DFT results

| formula | theory | remark | ρ (insulator) [g cm⁻³] | relative permittivity of the insulating film at optical frequencies |
|---|---|---|---|---|
| interface between a-Al0.7B0.3N and GaN | r²SCAN | a learned potential made the glass | 2.64 | 3.90 |